Calculated properties

When the gas-phase reaction NiF2 → NiF + F is calculated with PBE0-D3(BJ), the Ni-F internuclear distance to the outgoing ligand in the undissociated reactant is 1.698 angstrom, the total Wiberg-Mayer bond index to the leaving ligand is 0.59, the relaxed stretching force constant of the bond being broken is 442 N/m, the q_Bader(LG), reactant (LG = leaving group) is -0.66 e and the electronic dissociation energy to frozen fragments is 496 kJ/mol.